Simulation summary

Co3Ge2S2 [No. 166] was studied in r²SCAN, where its magnetization M equals 0.14 μB per atom.